calcium zinc oxide (CaZn3O4) (Cm, No. 8)
functional: r2SCAN
3d orbital population per Zn atom (occupied states): 9.9
occupied Zn 3d band center relative to the valence band maximum: -4.37 eV
2p orbital population per O atom (occupied states): 5.4
occupied O 2p band center relative to the valence band maximum: -2.17 eV

V-Cr compound V5Cr (Cmmm, No. 65)
functional: r2SCAN
V 3d partial density of states at the Fermi level per eV per V atom: 1.16
Cr 3d partial density of states at the Fermi level per eV per Cr atom: 1.02

Hf-Ti-Rh compound HfTi4Rh (C2/m, No. 12)
functional: r2SCAN
largest sphere-integrated spin magnetic moment: 0.30 Bohr magnetons

LaCm(PO4)2 (I-4m2, No. 119)
functional: r2SCAN
absolute local spin moment on curium including SOC: 6.34 Bohr magnetons
total spin magnetization with SOC: 6.84 μB per formula unit

Y-Pd-Pt-Al compound YPdPt4Al2 (I4/mmm, No. 139)
functional: r2SCAN
Re ε_r at 633 nm wavelength: 3.6
imaginary dielectric function ε_2(633 nm): 24

CaEuPBr (R3m)
functional: r²SCAN+rVV10
average volume of calcium atoms by Bader partitioning: 14.5 Å^3
average volume of europium atoms by Bader partitioning: 21.4 Å^3
average volume of phosphorus atoms by Bader partitioning: 36.9 Å^3
average volume of bromine atoms by Bader partitioning: 37.7 Å^3

strontium manganese oxide (Sr3Mn2O6) (I4/mmm, No. 139)
functional: r²SCAN+U
largest sphere-integrated spin magnetic moment: 3.11 Bohr magnetons

Sr-Au-Al compound Sr4Au3Al (Pmm2, No. 25)
functional: r2SCAN
C11: 45.5 GPa
C12: 31.9 GPa
C13: 28.2 GPa
C22: 56.1 GPa
C23: 32.8 GPa
C33: 46.8 GPa

niobium sulfide (Nb7S8) (P3m1, No. 156)
functional: r2SCAN
mean atomic volume: 16.9 Å3/atom

wurtzite MgSe (P6_3mc, No. 186)
functional: r²SCAN+rVV10
B/G: 3.03
v_l: 4.72 km s⁻¹
shear sound velocity: 2.26 km s⁻¹
Debye velocity: 2.54 km s⁻¹
characteristic Debye temperature Θ: 255 K
minimum lattice thermal conductivity: 0.58 W/m·K

calcium plutonium chloride (CaPuCl6) (R-3, No. 148)
functional: r²SCAN+rVV10
net magnetization: 0.50 μ_B/atom

Ca-Cu-In compound CaCu2In3 (Cmcm, No. 63)
functional: r2SCAN
heat of formation: -0.21 eV atom⁻¹

CaCrSi4O10 (P4/ncc, No. 130)
functional: r²SCAN+U
K_0: 107 GPa

rubidium silver rhenium oxide (RbAgRe2O8) (C2/m, No. 12)
functional: HSE06
theoretical smallest valence-to-conduction band separation at the same k-point: 4.25 eV
theoretical SOC-corrected band gap: 4.16 eV
theoretical smallest same-k valence-to-conduction gap with SOC: 4.19 eV

Sr-Pd-Ag-In compound SrPdAgIn (R3m, No. 160)
functional: r2SCAN
unsigned quadrupole coupling constant (QCC) of Pd: 140 MHz
highest ν_NQR(Pd): 42.1 MHz
electric field gradient V_zz at Ag: 12.5 ×10²¹ V/m²
EFG asymmetry (Ag): 0.00
electric field gradient V_zz at In: 19.4 ×10²¹ V/m²
EFG asymmetry (In): 0.00

Y-Ni-Zn compound YNiZn3 (P2_1/m, No. 11)
functional: r2SCAN
electric field gradient V_zz at Y: -6.52 ×10²¹ V/m²
EFG asymmetry (Y): 0.81
electric field gradient V_zz at Ni: 1.27 ×10²¹ V/m²
EFG asymmetry (Ni): 0.78
unsigned quadrupole coupling constant (QCC) of Ni: 4.96 MHz
highest ν_NQR(Ni): 2.72 MHz